r²SCAN gives ZnSc2S4 [Fd-3m] an electronic permittivity by r2SCAN of 6.79.
r2SCAN+rVV10 predicts that Y2ZrN2S2 [Pnma] has a calculated least direct gap of 2.27 eV.
r²SCAN predicts that ScCr2Zn intermetallic [P4/mmm, No. 123] has a volume of 16 Å³/atom.
r2SCAN+rVV10 gives N1 O4 Ru1 W1 [Pccn, No. 56] an energy of formation of -1.6 eV/atom.